Relaxed structures from a DFT study of Al(hfac)Cl adsorbed on Al/Cu-terminated θ-CuAl2(101)

They can include metastable forms and reference structures, such as a clean host or a free molecule. Learned potentials proposed many of the starting structures, and made any amorphous part.

A slab (Al65C5ClCu32F6HO2), relaxed in rev-vdW-DF2 with the first 40 atoms held:
112
Lattice="14.366 0 0 -5.9777 13.0633 0 0 0 25" pbc="T T F"
Al 4.841 0.175 6
Al 9.481 1.808 6
Al -0.245 3.441 6
Al 4.395 5.074 6
Al 9.035 6.707 6
Al -0.691 8.339 6
Al 3.949 9.972 6
Al 8.589 11.605 6
Cu 0.677 1.055 6.348
Cu 5.317 2.688 6.348
Cu 9.958 4.321 6.348
Cu 0.232 5.954 6.348
Cu 4.872 7.587 6.348
Cu 9.512 9.22 6.348
Cu -0.214 10.852 6.348
Cu 4.426 12.485 6.348
Al 12.49 0.901 6.696
Al 2.764 2.534 6.696
Al 7.404 4.167 6.696
Al -2.322 5.8 6.696
Al 2.318 7.433 6.696
Al 6.958 9.066 6.696
Al -2.768 10.699 6.696
Al 1.872 12.332 6.696
Al 7.045 1.556 7.896
Al 11.685 3.189 7.896
Al 1.959 4.822 7.896
Al 6.599 6.455 7.896
Al -3.127 8.088 7.896
Al 1.513 9.721 7.896
Al 6.153 11.353 7.896
Al -3.573 12.986 7.896
Cu 4.492 1.402 8.244
Cu 9.132 3.035 8.244
Cu -0.594 4.668 8.244
Cu 4.046 6.301 8.244
Cu 8.686 7.934 8.244
Cu -1.04 9.567 8.244
Cu 3.6 11.2 8.244
Cu 8.24 12.833 8.244
Al 10.046 0.647 8.597
Al 0.309 2.287 8.577
Al 4.941 3.907 8.596
Al 9.575 5.539 8.583
Al -0.166 7.171 8.575
Al 4.49 8.822 8.591
Al 9.16 10.444 8.568
Al -0.572 12.065 8.624
Al 2.285 7.373 9.684
Al 1.873 12.309 9.749
Al 12.485 0.856 9.751
Al 2.744 2.477 9.763
Al 7.373 4.135 9.767
Al -2.352 5.737 9.757
Al 6.934 9.023 9.759
Al -2.792 10.646 9.768
Cu 8.26 1.76 10.129
Cu 3.185 4.998 10.145
Cu 7.798 6.636 10.145
Cu -1.911 8.255 10.144
Cu 7.4 11.544 10.142
Cu 3.647 0.094 10.151
Cu -1.46 3.349 10.151
Cu 2.77 9.91 10.243
Al 5.712 1.564 10.489
Al 10.361 3.166 10.503
Al 0.637 4.739 10.494
Al 9.911 8.053 10.507
Al 0.15 9.723 10.521
Al 4.855 11.304 10.5
Al -4.874 12.966 10.509
Al 5.164 6.563 10.59
Al 9.918 0.603 11.601
Al 4.869 3.88 11.649
Al -0.272 7.032 11.616
Al 9.143 10.405 11.613
Al 0.217 2.185 11.689
Al 9.488 5.472 11.659
Al -0.631 12.049 11.72
Cu 1.782 8.407 11.882
Cu 7.399 0.412 11.996
Cu 12.072 1.935 12.01
Cu 2.34 3.587 12.03
Cu 6.946 5.282 12.03
Cu -2.774 6.863 12.03
Al 4.306 8.923 12.038
Cu 6.68 10.169 11.989
Cu -3.147 11.78 12.045
Al 2.303 6.075 12.324
Al 6.9 7.769 12.335
Al 1.958 11.116 12.341
Al 2.776 1.213 12.358
Al 7.393 2.89 12.361
Al 12.039 4.471 12.354
Al -2.741 9.378 12.355
Al 6.276 12.609 12.562
O 4.089 9.78 13.803
Al 5.837 10.23 14.2
C 2.932 10.577 14.171
O 5.587 12.071 14.331
F 1.728 8.541 14.607
C 3.247 11.852 14.857
C 4.414 12.512 14.926
F 11.142 1.703 15.053
C 2.053 9.758 15.117
F 0.886 10.415 15.359
H 2.404 12.304 15.383
C 10.575 0.689 15.764
Cl 6.52 9.438 16.032
F 9.402 1.145 16.254
F 2.644 9.524 16.313
F 11.4 0.443 16.81

A slab (Al65C5ClCu32F6HO2), relaxed in rev-vdW-DF2 with the first 40 atoms held:
112
Lattice="14.366 0 0 -5.9777 13.0633 0 0 0 25" pbc="T T F"
Al 4.841 0.175 6
Al 9.481 1.808 6
Al -0.245 3.441 6
Al 4.395 5.074 6
Al 9.035 6.707 6
Al -0.691 8.339 6
Al 3.949 9.972 6
Al 8.589 11.605 6
Cu 0.677 1.055 6.348
Cu 5.317 2.688 6.348
Cu 9.958 4.321 6.348
Cu 0.232 5.954 6.348
Cu 4.872 7.587 6.348
Cu 9.512 9.22 6.348
Cu -0.214 10.852 6.348
Cu 4.426 12.485 6.348
Al 12.49 0.901 6.696
Al 2.764 2.534 6.696
Al 7.404 4.167 6.696
Al -2.322 5.8 6.696
Al 2.318 7.433 6.696
Al 6.958 9.066 6.696
Al -2.768 10.699 6.696
Al 1.872 12.332 6.696
Al 7.045 1.556 7.896
Al 11.685 3.189 7.896
Al 1.959 4.822 7.896
Al 6.599 6.455 7.896
Al -3.127 8.088 7.896
Al 1.513 9.721 7.896
Al 6.153 11.353 7.896
Al -3.573 12.986 7.896
Cu 4.492 1.402 8.244
Cu 9.132 3.035 8.244
Cu -0.594 4.668 8.244
Cu 4.046 6.301 8.244
Cu 8.686 7.934 8.244
Cu -1.04 9.567 8.244
Cu 3.6 11.2 8.244
Cu 8.24 12.833 8.244
Al 10.011 0.655 8.598
Al 0.336 2.263 8.622
Al 4.952 3.915 8.556
Al 9.616 5.553 8.58
Al -0.143 7.177 8.582
Al 4.507 8.803 8.59
Al 9.133 10.445 8.572
Al -0.565 12.08 8.6
Al 7.389 4.163 9.706
Al 2.291 7.386 9.749
Al -2.792 10.62 9.716
Al 12.463 0.854 9.751
Al 2.771 2.496 9.788
Al -2.328 5.729 9.768
Al 6.945 9.026 9.762
Al 1.86 12.292 9.852
Cu 3.165 5.017 10.117
Cu 7.847 6.644 10.125
Cu -1.894 8.234 10.147
Cu 2.747 9.885 10.134
Cu 7.379 11.531 10.148
Cu 3.643 0.103 10.192
Cu -1.413 3.354 10.165
Cu 8.268 1.754 10.259
Al 5.752 1.487 10.467
Al 10.386 3.162 10.516
Al 0.677 4.76 10.532
Al 5.278 6.52 10.471
Al 9.925 8.03 10.505
Al 0.213 9.618 10.484
Al 4.826 11.321 10.515
Al -4.915 12.963 10.528
Al 4.924 3.965 11.43
Al 10.01 0.59 11.626
Al 9.056 10.343 11.637
Al -0.647 11.921 11.583
Al 0.322 2.23 11.703
Al 9.496 5.457 11.688
Al -0.201 7.071 11.653
Al 4.425 8.774 11.691
Cu -3.204 11.703 11.943
Cu 12.125 1.976 12.036
Cu 6.983 5.322 11.979
Cu -2.742 6.856 12.036
Cu 1.909 8.467 12.034
Cu 6.535 10.155 12.035
Cu 2.514 3.606 12.106
Cu 7.433 0.309 12.194
Al 7.33 2.959 12.338
Al 1.857 10.929 12.34
Al 2.827 1.176 12.37
Al 12.045 4.477 12.355
Al 2.353 6.103 12.355
Al 6.985 7.783 12.363
Al -2.775 9.345 12.351
Al 6.533 12.651 12.358
O 6.404 2.43 13.872
Al 4.624 3.034 13.901
O 3.89 1.319 13.956
C 6.883 1.061 14.091
F 9.011 2.067 14.473
C 4.546 0.288 14.631
C 5.887 0.173 14.686
F -3.547 12.289 14.865
C 8.088 1.2 15.008
F 8.711 0.014 15.205
H 0.304 12.392 15.257
C -2.35 12.516 15.482
Cl 4.3 4.102 15.697
F -1.805 11.317 15.785
F 7.779 1.698 16.231
F 3.333 0.078 16.65

A slab (Al65C5ClCu32F6HO2), relaxed in rev-vdW-DF2 with the first 40 atoms held:
112
Lattice="14.366 0 0 -5.9777 13.0633 0 0 0 25" pbc="T T F"
Al 4.841 0.175 6
Al 9.481 1.808 6
Al -0.245 3.441 6
Al 4.395 5.074 6
Al 9.035 6.707 6
Al -0.691 8.339 6
Al 3.949 9.972 6
Al 8.589 11.605 6
Cu 0.677 1.055 6.348
Cu 5.317 2.688 6.348
Cu 9.958 4.321 6.348
Cu 0.232 5.954 6.348
Cu 4.872 7.587 6.348
Cu 9.512 9.22 6.348
Cu -0.214 10.852 6.348
Cu 4.426 12.485 6.348
Al 12.49 0.901 6.696
Al 2.764 2.534 6.696
Al 7.404 4.167 6.696
Al -2.322 5.8 6.696
Al 2.318 7.433 6.696
Al 6.958 9.066 6.696
Al -2.768 10.699 6.696
Al 1.872 12.332 6.696
Al 7.045 1.556 7.896
Al 11.685 3.189 7.896
Al 1.959 4.822 7.896
Al 6.599 6.455 7.896
Al -3.127 8.088 7.896
Al 1.513 9.721 7.896
Al 6.153 11.353 7.896
Al -3.573 12.986 7.896
Cu 4.492 1.402 8.244
Cu 9.132 3.035 8.244
Cu -0.594 4.668 8.244
Cu 4.046 6.301 8.244
Cu 8.686 7.934 8.244
Cu -1.04 9.567 8.244
Cu 3.6 11.2 8.244
Cu 8.24 12.833 8.244
Al 10.048 0.659 8.582
Al 0.327 2.287 8.577
Al 4.951 3.912 8.595
Al 9.587 5.547 8.582
Al -0.153 7.173 8.577
Al 4.482 8.812 8.587
Al 9.121 10.447 8.597
Al -0.584 12.066 8.596
Al 12.485 0.874 9.724
Al 2.288 7.362 9.723
Al 6.935 8.991 9.736
Al 2.745 2.484 9.764
Al 7.398 4.12 9.755
Al -2.347 5.76 9.754
Al -2.802 10.647 9.759
Al 1.861 12.325 9.756
Cu 3.613 0.093 10.134
Cu -1.439 3.387 10.116
Cu 3.187 4.987 10.141
Cu -1.913 8.261 10.148
Cu 8.29 1.732 10.16
Cu 7.829 6.615 10.154
Cu 2.738 9.919 10.189
Cu 7.35 11.548 10.194
Al 5.69 1.548 10.482
Al 10.363 3.158 10.515
Al 0.64 4.795 10.499
Al 5.286 6.388 10.504
Al 9.897 8.06 10.518
Al 0.159 9.674 10.517
Al -4.905 12.96 10.514
Al 4.743 11.438 10.56
Al 0.252 2.223 11.641
Al 4.439 8.717 11.595
Al -0.697 12.005 11.625
Al 4.859 3.86 11.679
Al 9.519 5.473 11.666
Al -0.237 7.087 11.659
Al 9.06 10.387 11.666
Al 9.911 0.708 11.878
Cu 12.128 1.994 11.928
Cu 1.874 8.456 11.945
Cu 7.31 0.38 11.997
Cu 2.345 3.606 12.036
Cu 6.994 5.219 12.043
Cu -2.756 6.883 12.037
Cu 6.535 10.097 11.962
Cu -3.205 11.779 12.034
Al 12.074 4.5 12.331
Al 2.305 6.093 12.349
Al 1.863 11.022 12.298
Al 2.765 1.213 12.355
Al 7.367 2.828 12.358
Al 6.938 7.727 12.354
Al -2.786 9.387 12.353
Al 6.36 12.626 12.419
O 9.953 0.431 13.803
O 2.452 11.277 14.086
Al 8.185 0.098 14.193
C 5.123 12.708 14.224
C 3.579 10.763 14.73
C 4.766 11.393 14.781
F 12.118 1.711 14.906
F 2.55 8.619 14.857
C 11.859 0.439 15.289
H 5.553 10.897 15.353
F 7.077 12.898 15.549
C 3.283 9.537 15.552
F 4.412 8.925 15.971
Cl 7.551 0.611 16.134
F 11.188 0.52 16.466
F 2.549 9.855 16.648
